Simulation summary

compound & symmetry & theory & cohesive energy correction ΔE_coh from AFQMC [eV atom⁻¹] \\
\hline
PbO & P4/nmm, #129 & AFQMC on cohesion (against r2SCAN) & 0.21 \\
GeSiON2 & Cm, #8 & AFQMC on cohesion (against r2SCAN) & 0.07 \\
CsLiZn3O4 & Cm & AFQMC on cohesion (against r2SCAN) & 0.01 \\
MgGe(BO3)2 & R-3 & AFQMC on cohesion (against r2SCAN) & -0.02 \\
Li3Ca2SbO6 & C2/m, #12 & AFQMC on cohesion (against r2SCAN) & -0.03 \\
RbLiZn3O4 & Cm, #8 & AFQMC on cohesion (against r2SCAN) & -0.01 \\
Li2CdGeSe4 & I-4, #82 & AFQMC on cohesion (against r2SCAN) & 0.09 \\
NaAlO2 & Fd-3m, #227 & AFQMC on cohesion (against r2SCAN) & 0.02 \\
LiTlCl4 & C2/m, #12 & AFQMC on cohesion (against r2SCAN+rVV10) & -0.04 \\
RbNaCdO2 & C2/c, #15 & AFQMC on cohesion (against r2SCAN) & 0.00 \\
MgTiN2 & R-3m, #166 & AFQMC on cohesion (against r2SCAN) & -0.06 \\
RbSrF3 & R3c & AFQMC on cohesion (against r2SCAN+rVV10) & -0.12 \\